orthorhombic Zr3Pt3ZnGa2 (space group Amm2) by r2SCAN meta-GGA → mean bond length at the Zn site for 4-fold coordination 2.655 angstrom
Cs2BaZnCdS4 (space group Cm) by HSE06 hybrid DFT → mean bond length at the Zn site for 4-fold coordination 2.466 angstrom, mean bond length at the Cd site for 4-fold coordination 2.563 angstrom
triclinic ZnCd3Sn4As6Sb2 (space group P1) by r2SCAN meta-GGA → mean bond length at the Zn site for 4-fold coordination 2.553 angstrom
orthorhombic Cu4ZnCoPb2Se8 (space group Amm2) by DFT (PBEsol) → mean bond length at the Zn site for 4-fold coordination 2.440 angstrom
orthorhombic Rb3Li3ZnCd2S6 (space group F222) by HSE06 hybrid DFT → mean bond length at the Zn site for 4-fold coordination 2.383 angstrom
Hg2Mg2Zn2SSe5 (space group Cm) by HSE06 hybrid DFT → mean bond length at the Zn site for 4-fold coordination 2.489 angstrom, mean bond length at the Mg site for 4-fold coordination 2.552 angstrom
orthorhombic BeZnMg6S8 (space group Amm2) by HSE06 hybrid DFT → mean bond length at the Zn site for 4-fold coordination 2.343 angstrom
orthorhombic MgZnNa4Si2Se8 (space group Amm2) by DFT (PBEsol) → mean bond length at the Zn site for 4-fold coordination 2.503 angstrom
monoclinic MgZn2Cd3S2Se4 (space group Cm) by HSE06 hybrid DFT → mean bond length at the Zn site for 4-fold coordination 2.449 angstrom, mean bond length at the Cd site for 4-fold coordination 2.623 angstrom
monoclinic BeZnHg3Te5 (space group Pm) by r2SCAN meta-GGA → mean bond length at the Zn site for 4-fold coordination 2.655 angstrom, mean bond length at the Hg site for 4-fold coordination 2.812 angstrom
monoclinic AgZn2GaTe4 (space group Pm) by DFT (PBEsol) → mean bond length at the Zn site for 4-fold coordination 2.645 angstrom
Mg2Zn5Hg3S6Se4 (space group C2) by HSE06 hybrid DFT → mean bond length at the Zn site for 4-fold coordination 2.390 angstrom, mean bond length at the Hg site for 4-fold coordination 2.594 angstrom
triclinic ZnCd3Hg2S4Se2 (space group P1) by HSE06 hybrid DFT → mean bond length at the Zn site for 4-fold coordination 2.406 angstrom
Be2Zn2CdSSe4 (space group Imm2) by HSE06 hybrid DFT → mean bond length at the Zn site for 4-fold coordination 2.425 angstrom
monoclinic Cd4Zn2S3Te3 (space group Cm) by HSE06 hybrid DFT → mean bond length at the Zn site for 4-fold coordination 2.527 angstrom
MgZnSSe (space group Pm) by DFT (PBEsol) → mean bond length at the Zn site for 4-fold coordination 2.400 angstrom, mean bond length at the Mg site for 4-fold coordination 2.493 angstrom
monoclinic Zn5CdS5Se (space group P2) by HSE06 hybrid DFT → mean bond length at the Zn site for 4-fold coordination 2.380 angstrom, mean bond length at the Cd site for 4-fold coordination 2.521 angstrom
Be2MgZnGe4N8 (space group Pm) by HSE06 hybrid DFT → mean bond length at the Zn site for 4-fold coordination 2.016 angstrom, mean bond length at the Mg site for 4-fold coordination 2.021 angstrom
Hg2MgZn7Se2Te8 (space group Cm) by DFT (PBEsol) → mean bond length at the Zn site for 4-fold coordination 2.612 angstrom, mean bond length at the Mg site for 4-fold coordination 2.670 angstrom
monoclinic Cd2Hg2Mg3Zn3Se10 (space group Pm) by DFT (PBEsol) → mean bond length at the Zn site for 4-fold coordination 2.478 angstrom, mean bond length at the Mg site for 4-fold coordination 2.581 angstrom
monoclinic Cd4Zn2Se5Te (space group Cm) by HSE06 hybrid DFT → mean bond length at the Zn site for 4-fold coordination 2.554 angstrom
orthorhombic MgZnAg4Si2S8 (space group Amm2) by HSE06 hybrid DFT → mean bond length at the Zn site for 4-fold coordination 2.401 angstrom
orthorhombic Mg2ZnCdS3Se (space group Amm2) by DFT (PBEsol) → mean bond length at the Zn site for 4-fold coordination 2.388 angstrom